Calculated properties

| formula | space group | case | method | remark | result |
|---|---|---|---|---|---|
| Sn<sub>3</sub>Pd<sub>2</sub> | #164 | cell parameters taken from Pd<sub>2</sub>In<sub>3</sub> | DFT (r2SCAN) | - | average nearest-neighbor distance ⟨d<sub>NN</sub>⟩ 2.721 angstrom; mean radius of the first coordination shell around the tin site 2.972 angstrom |
| Te<sub>2</sub>I (ditellurium iodide) | #12 | applied [001]–[010] shear of +6.75% | HSE06+D3 | - | average nearest-neighbor distance ⟨d<sub>NN</sub>⟩ 2.917 angstrom; minimum first-shell distance around Te 2.801 angstrom; longest Te–neighbour distance in the first coordination sphere 3.073 angstrom |
| Sn<sub>7</sub>S<sub>5</sub>Se<sub>2</sub> | #166 | cell parameters taken from Pb<sub>7</sub>S<sub>5</sub>Se<sub>2</sub> | DFT (r2SCAN) | - | average nearest-neighbor distance ⟨d<sub>NN</sub>⟩ 3.004 angstrom; mean bond length between the Sn site and its 6 nearest neighbours 3.016 angstrom |
| CrV<sub>4</sub>Si<sub>3</sub> | #140 | cell parameters taken from Mo<sub>4</sub>CrSi<sub>3</sub> | DFT (r2SCAN) | - | average nearest-neighbor distance ⟨d<sub>NN</sub>⟩ 2.487 angstrom; mean bond length between the V site and its 15 nearest neighbours 2.844 angstrom |
| scheelite lutetium orthovanadate | - | applied [001]–[100] shear of +0.75% | DFT (r2SCAN) | - | average nearest-neighbor distance ⟨d<sub>NN</sub>⟩ 1.824 angstrom; minimum first-shell distance around V 1.728 angstrom; longest V–neighbour distance in the first coordination sphere 1.730 angstrom |
| MgIrRhAl | F-43m | +3% biaxial strain in the (001) plane, other dimensions held | DFT (r2SCAN) | - | average nearest-neighbor distance ⟨d<sub>NN</sub>⟩ 2.672 angstrom; minimum first-shell distance around Rh 2.672 angstrom; longest Rh–neighbour distance in the first coordination sphere 2.672 angstrom |
| Mg<sub>7</sub>S<sub>2</sub>Se<sub>2</sub>Te<sub>3</sub> | #160 | (11-20)-plane biaxial strain: -2.25%, cell clamped out of plane | hybrid DFT (HSE06) | - | average nearest-neighbor distance ⟨d<sub>NN</sub>⟩ 2.538 angstrom; minimum first-shell distance around Se 2.531 angstrom; longest Se–neighbour distance in the first coordination sphere 2.569 angstrom |
| Al<sub>3</sub>Ga<sub>3</sub>InAs<sub>7</sub> | #160 | cell parameters taken from InGa<sub>3</sub>Al<sub>3</sub>P<sub>7</sub> | DFT (r2SCAN) | - | average nearest-neighbor distance ⟨d<sub>NN</sub>⟩ 2.378 angstrom; mean bond length between the As site and its 4 nearest neighbours 2.396 angstrom |
| Ni<sub>12</sub>Pt<sub>2</sub>MoCr | #65 | applied [001]–[010] shear of +1.5% | DFT-PBEsol | - | average nearest-neighbor distance ⟨d<sub>NN</sub>⟩ 2.463 angstrom; minimum first-shell distance around Cr 2.480 angstrom; longest Cr–neighbour distance in the first coordination sphere 2.563 angstrom |
| Ti<sub>4</sub>Sn<sub>3</sub>SrO<sub>12</sub> | #38 | under uniaxial strain of -1.5% in the [010] direction, other dimensions fixed | DFT (r2SCAN) | - | average nearest-neighbor distance ⟨d<sub>NN</sub>⟩ 1.954 angstrom; minimum first-shell distance around Sn 2.259 angstrom; longest Sn–neighbour distance in the first coordination sphere 2.364 angstrom |
| VMoReSe<sub>5</sub>Te | #8 | applied [010]–[100] shear of +1.8% | HSE06+D3 | - | average nearest-neighbor distance ⟨d<sub>NN</sub>⟩ 2.486 angstrom; minimum first-shell distance around Re 2.478 angstrom; longest Re–neighbour distance in the first coordination sphere 2.488 angstrom |
| MgCd2Hg2Te5 | I-4m2 | +2% uniaxial strain along [001], other dimensions held | hybrid DFT (HSE06) | - | average nearest-neighbor distance ⟨d<sub>NN</sub>⟩ 2.847 angstrom; minimum first-shell distance around Te 2.821 angstrom; longest Te–neighbour distance in the first coordination sphere 2.864 angstrom |
| Ga<sub>2</sub>Ni<sub>4</sub>La<sub>2</sub>Ca | #12 | applied [001]–[010] shear of +2.25% | DFT (r2SCAN) | - | average nearest-neighbor distance ⟨d<sub>NN</sub>⟩ 2.565 angstrom; minimum first-shell distance around Ga 2.367 angstrom; longest Ga–neighbour distance in the first coordination sphere 2.545 angstrom |
| NdNiAl2 | Cmcm | +2% uniaxial strain along [001], other dimensions held | DFT-PBEsol | - | average nearest-neighbor distance ⟨d<sub>NN</sub>⟩ 2.535 angstrom; minimum first-shell distance around Al 2.454 angstrom; longest Al–neighbour distance in the first coordination sphere 2.770 angstrom |
| Al<sub>2</sub>Ir<sub>3</sub>Sr | #191 | cell parameters taken from SrIr<sub>3</sub>Ga<sub>2</sub> | DFT (r2SCAN) | - | average nearest-neighbor distance ⟨d<sub>NN</sub>⟩ 2.655 angstrom; mean bond length between the Al site and its 6 nearest neighbours 2.538 angstrom |
| RhIr<sub>3</sub>LaCa | #166 | cell parameters taken from SrCaIr<sub>3</sub>Rh | DFT (r2SCAN) | - | average nearest-neighbor distance ⟨d<sub>NN</sub>⟩ 2.829 angstrom; mean bond length between the La site and its 16 nearest neighbours 3.203 angstrom |
| orthorhombic-I hafnium oxide | - | under uniaxial strain of +2% in the [100] direction, other dimensions fixed | DFT (r2SCAN) | - | average nearest-neighbor distance ⟨d<sub>NN</sub>⟩ 2.079 angstrom; minimum first-shell distance around Hf 2.042 angstrom; longest Hf–neighbour distance in the first coordination sphere 2.211 angstrom |
| NbTi2SSe5 | P3m1 | +3% biaxial strain in the (0001) plane, other dimensions held | r²SCAN+rVV10 | - | average nearest-neighbor distance ⟨d<sub>NN</sub>⟩ 2.564 angstrom; minimum first-shell distance around Se 2.566 angstrom; longest Se–neighbour distance in the first coordination sphere 2.627 angstrom |
| MoSeTe | #6 | (001)-plane biaxial strain: -1.5%, cell clamped out of plane | r²SCAN+D3(BJ) | - | average nearest-neighbor distance ⟨d<sub>NN</sub>⟩ 2.614 angstrom; minimum first-shell distance around Mo 2.513 angstrom; longest Mo–neighbour distance in the first coordination sphere 2.841 angstrom |
| AgGaTe<sub>2</sub> (silver gallium telluride) | #38 | cell parameters taken from AgAlTe<sub>2</sub> | DFT (r2SCAN) | - | average nearest-neighbor distance ⟨d<sub>NN</sub>⟩ 2.662 angstrom; mean bond length between the Ga site and its 4 nearest neighbours 2.704 angstrom |
| Ru<sub>12</sub>Mo | #204 | (001)-plane biaxial strain: +1.5%, cell clamped out of plane | DFT (r2SCAN) | - | average nearest-neighbor distance ⟨d<sub>NN</sub>⟩ 2.605 angstrom; minimum first-shell distance around Mo 2.666 angstrom; longest Mo–neighbour distance in the first coordination sphere 2.697 angstrom |
| CrOBrCl3 | P1 | on the lattice of MoOBrCl3 | r²SCAN+rVV10 | - | average nearest-neighbor distance ⟨d<sub>NN</sub>⟩ 2.043 angstrom; mean radius of the first coordination shell around the chromium site 1.580 angstrom |
| Hg<sub>4</sub>SSe<sub>2</sub>Te | #10 | cell parameters taken from Pb<sub>4</sub>SSe<sub>2</sub>Te | DFT (r2SCAN) | - | average nearest-neighbor distance ⟨d<sub>NN</sub>⟩ 3.065 angstrom; mean bond length between the Hg site and its 6 nearest neighbours 3.113 angstrom |
| Ag<sub>3</sub>NiO<sub>6</sub> | #65 | cell parameters taken from NiCu<sub>3</sub>O<sub>6</sub> | DFT (r2SCAN) | - | average nearest-neighbor distance ⟨d<sub>NN</sub>⟩ 1.885 angstrom; mean bond length between the Ag site and its 4 nearest neighbours 1.916 angstrom |
| CuV<sub>3</sub>N | #221 | cell parameters taken from Co<sub>3</sub>CuN | DFT (r2SCAN) | - | average nearest-neighbor distance ⟨d<sub>NN</sub>⟩ 2.016 angstrom; mean bond length between the V site and its 2 nearest neighbours 1.862 angstrom |
| Cu<sub>2</sub>MnTeO<sub>6</sub> | #146 | (0001)-plane biaxial strain: +1.5%, cell clamped out of plane | DFT-PBEsol | doubtful | average nearest-neighbor distance ⟨d<sub>NN</sub>⟩ 1.945 angstrom; longest Mn–neighbour distance in the first coordination sphere 1.934 angstrom |
| CuAl2-type In<sub>2</sub>Ag | - | under uniaxial strain of +1.5% in the [001] direction, other dimensions fixed | DFT (r2SCAN) | - | average nearest-neighbor distance ⟨d<sub>NN</sub>⟩ 2.950 angstrom; longest Ag–neighbour distance in the first coordination sphere 2.970 angstrom |
| TiWZr<sub>2</sub>Te<sub>8</sub> | #12 | (100)-plane biaxial strain: -4.5%, cell clamped out of plane | r²SCAN+rVV10 | - | average nearest-neighbor distance ⟨d<sub>NN</sub>⟩ 2.766 angstrom; minimum first-shell distance around Zr 2.818 angstrom; longest Zr–neighbour distance in the first coordination sphere 2.857 angstrom |
| Ni<sub>4</sub>Pt<sub>4</sub>Fe | #139 | under uniaxial strain of -2.4% in the [100] direction, other dimensions fixed | DFT-PBEsol | - | average nearest-neighbor distance ⟨d<sub>NN</sub>⟩ 2.466 angstrom; minimum first-shell distance around Ni 2.460 angstrom; longest Ni–neighbour distance in the first coordination sphere 2.696 angstrom |
| Sb2Se2Te | R3m | +1.5% shear strain between [11-20] and [1-100] | HSE06+D3 | - | average nearest-neighbor distance ⟨d<sub>NN</sub>⟩ 2.879 angstrom; minimum first-shell distance around Sb 2.778 angstrom; longest Sb–neighbour distance in the first coordination sphere 3.005 angstrom |
| Co2O | Pnnm | on the lattice of Co2N | DFT-PBEsol | - | average nearest-neighbor distance ⟨d<sub>NN</sub>⟩ 1.801 angstrom; mean bond length between the O site and its 6 nearest neighbours 1.896 angstrom |
| VNiO<sub>4</sub> | #74 | (001)-plane biaxial strain: +2.4%, cell clamped out of plane | DFT (r2SCAN) | - | average nearest-neighbor distance ⟨d<sub>NN</sub>⟩ 1.807 angstrom; minimum first-shell distance around Ni 1.914 angstrom; longest Ni–neighbour distance in the first coordination sphere 2.095 angstrom |